BEEF-vdW run on Cd3SeTe2 (space group Cc), substitutional Sb impurity at the Se site, 1 in 6 (remark: doubtful: the moment doesn't fit the electron count, so bands are partly filled on this k-mesh) finished: total spin magnetic moment of the cell = 0.684 Bohr magnetons, maximum local spin moment = 0.112 Bohr magnetons
HSE06 run on Ba3ScIr2O9 (space group P-3m1), substitutional Y impurity at the Ba site (site 1 of 2), 1 in 6 (remark: doubtful) finished: total spin magnetic moment of the cell = 3 Bohr magnetons, maximum local spin moment = 1.029 Bohr magnetons
r2SCAN run on β-TaNO (space group P21/c), Se substituting for Ta, 1 in 8 finished: total spin magnetic moment of the cell = 1 Bohr magnetons, maximum local spin moment = 0.484 Bohr magnetons
r2SCAN+D3(BJ) run on Mg2ScNbO6 (space group R3), substitutional Ru impurity at the Nb site, 1 in 4 finished: total spin magnetic moment of the cell = 3 Bohr magnetons, maximum local spin moment = 1.781 Bohr magnetons